DFT results

Calculations on half-Heusler MnPtSn (space group F-43m) with r²SCAN yield an abs(P(E$_{F}$)) of 26 %.